Calculated properties

| crystal | space group | system | theory | remark | result |
|---|---|---|---|---|---|
| tetragonal In$_{7}$CuLa$_{2}$ | #99 | neutral missing In atom (site 2 of 5), cell size N$_{atoms}$ = 30 | hybrid DFT (HSE06) | - | density of states within about 0.4 eV of the Fermi energy 0.307 states/eV per atom |
| orthorhombic Bi$_{2}$InAu$_{3}$ | #63 | - | rSCAN | - | density of states within about 0.4 eV of the Fermi energy 0.356 states/eV per atom |
| monoclinic InSc$_{3}$Y$_{2}$N$_{6}$ | #10 | O at the N position (next to 4 Sc and 2 Y), 1 of 12 replaced | SevenNet-l3i5 (machine-learned potential) | - | energy of substitution -3.05 eV |
| TiSn3S3Se5 | Pm | sheet, 2 layers | rVV10 | doubtful | E$_{vac}$ − E$_{VBM}$ 6.26 eV |
| Ba4Ta2O9 | P63/m | Ge substituting for Ta, 1 in 4 | hybrid DFT (HSE06) | doubtful: it includes the strain energy of another functional's geometry | energy of substitution 7.79 eV |
| Mn3Fe3Ni | R3m | - | TM | - | density of states within about 0.4 eV of the Fermi energy 1.002 states/eV per atom; spin polarization near E$_{F}$ 13.03 %; maximum site-projected spin moment 3.187 Bohr magnetons |
| tetragonal HfZnCu$_{2}$S$_{4}$ | #111 | - | DFT-PBEsol | - | ΔH$_{f}$ -0.80 eV per atom |
| tetragonal Zr$_{4}$ScN$_{4}$ | #87 | (001) slab, film thickness 6.8 Å | PET-MAD-S 1.6 (machine-learned potential) | - | E$_{surf}$ 1.76 J m⁻² |
| trigonal CuLiNaF$_{6}$ | #149 | (11-20) slab, film thickness 7.5 Å | r2SCAN+D3(BJ)-ATM | - | net magnetization 0.18 Bohr magnetons per atom |
| TiNb2Ga4 | I4/mmm | (101) surface, 12.6 Å film | optB88-vdW | doubtful: it includes the strain energy of another functional's geometry | E$_{surf}$ 1.59 J m⁻² |
| KGaH2 | Cmcm | (001) surface, 18.0 Å film | DFT-PBEsol | doubtful: the gap is so narrow that the bands may be crossed or inverted | calculated direct band gap 0.245 eV |
| CaAg2Sn2 | Fmmm | - | MS-PBEl | - | density of states within about 0.4 eV of the Fermi energy 0.374 states/eV per atom |
| monoclinic TiHf$_{2}$N$_{2}$ | #12 | (001) slab, film thickness 22.5 Å | r2SCAN+SOC | - | density of states within about 0.2 eV of the Fermi energy 0.458 states/eV per atom |
| hexagonal Pb$_{2}$HgHf$_{6}$ | #189 | - | DFT-PBEsol | - | ΔH$_{f}$ -0.08 eV per atom |
| trigonal PS$_{2}$ | #164 | - | DFT (LDA) | - | calculated band-gap energy 0.00 eV |
| NiRh2S4 | I41/amd | Bi substituting for Ni, 1 in 4 | MS-PBEl | - | density of states within about 0.4 eV of the Fermi energy 0.495 states/eV per atom |